DFT results

| Crystal | Symmetry | Case | Theory | Remark | Result |
|---|---|---|---|---|---|
| TaNbMoP3 | P-6, No. 174 | - | PET-OMAD-S (machine-learned potential) | - | heat of formation -1.0 eV per atom |
| NbMoTe4 | - | two-dimensional (2D) nanosheet | DFT-PBE | - | vacuum work function 5.0 eV |
| HfNiSi | F-43m, No. 216 | -2.25% biaxial strain in the (001) plane | DFT-HSE06 | - | calculated E_gap 0.8 eV |
| InAl5N3As3 | P3m1 | - | PBE+D3(BJ) | - | density of states within about 0.4 eV of the Fermi energy 0.194 states/eV per atom |
| Hf5Nb3C8 | P4/mmm, No. 123 | P4/mmm order with 17% unlike pairs | SevenNet-l3i5 (machine-learned potential) | - | heat of formation -0.8 eV per atom |
| ordered TaS0.5Se1.5 | P3m1, No. 156 | - | DFT-PBE | doubtful: it includes the strain energy of another functional's geometry | heat of formation -0.9 eV per atom |
| ordered In0.75Ga0.25N | Pm, No. 6 | +1.6% uniaxial strain along [010], other dimensions held | PET-OMat-S (machine-learned potential) | - | energy relative to the unstrained structure 2.493 meV/atom; uniaxial stress (tension positive) 3.288 GPa |
| ordered AlP0.25As0.75 | Cm, No. 8 | -2.25% biaxial strain in the (001) plane | DFT-PBEsol | - | calculated direct gap E_g,dir 1.658 eV |
| Cu5Ni | P-6m2, No. 187 | - | DFT-PBE | - | density of states within about 0.2 eV of the Fermi energy 0.465 states/eV per atom; DOS spin polarization near E_F -6.50 %; max. atomic spin moment m_s 0.140 μ_B |
| FeRhPtAl | Pmmm | - | DFT-PBEsol | - | density of states within about 0.2 eV of the Fermi energy 0.821 states/eV per atom; avg. Fermi velocity v_F 2.834 10⁵ m/s; DOS spin polarization near E_F -69.62 %; max. atomic spin moment m_s 2.989 μ_B |
| Ag3Au3Sn2 | P-6m2 | - | DFT-PBEsol | - | average volume per atom 18 Å^3/atom |
| In2AsBi | P-4m2, No. 115 | - | DFT-r2SCAN | - | density of states within about 0.2 eV of the Fermi energy 0.398 states/eV per atom; avg. Fermi velocity v_F 10.29 10⁵ m/s |
| ordered In0.4Ga0.4Al0.2As | Imm2, No. 44 | - | DFT-PBEsol | - | calculated direct gap E_g,dir 0.193 eV |
| NiSe | P42/mmc | +3% uniaxial strain along [001], other dimensions held | LDA+SOC | - | avg. Fermi velocity v_F 1.825 10⁵ m/s |
| ordered InSe0.75S0.25 | P3m1, No. 156 | - | PBE+D3(BJ) | - | hole eff. mass (directional harmonic avg.) 0.158 m₀ |
| cubic perovskite KPbCl3 | - | - | optB88-vdW | - | bulk elastic modulus 25 GPa |